Simulation summary

At the DFT (PBE) level, GeSi₃C (C2/m, No. 12) shows an atomic volume of 16 Å³/atom.
At the DFT (PBEsol) level, a sheet of TiSe2 (on the lattice of SnSe2) (remark: without LO-TO splitting) shows a highest optical phonon frequency at Γ of 229 cm⁻¹.
According to DFT (PBE), Sn₃Hf₃N₈ (P6̄, No. 174) has a lowest zone-center optical phonon frequency (negative if imaginary) of 52.45 cm⁻¹.
According to HSE06@PBE, SnGe₂Si₃N₈ (C2, No. 5) (ε_biax = -1% in the (001) plane) has a calculated minimum direct band gap of 3.934 eV.
According to DFT (r2SCAN), a two-dimensional crystal of SnZrTe₄ has an electronic density of states near the Fermi level (within about 0.2 eV) of 0.293 states/eV per atom.
According to GLLB-SC, Ga₄AsP₃ (P4̄3m, No. 215) (uniaxial strain ε = -1.2% along [110]) has a calculated minimum direct band gap of 2.014 eV.
At the DFT (PBE) level, SnTiBa₂O₆ (Pmm2, No. 25) (at a pressure of 12 GPa) (remark: doubtful) shows a calculated minimum direct band gap of 2.611 eV.
According to MACE-MPA-0 (machine-learned potential), Al₃GaN₄ (Pmc2₁, No. 26) (ordered, space group Pmc21, 42% unlike pairs) has a formation enthalpy of -1.2 eV per atom.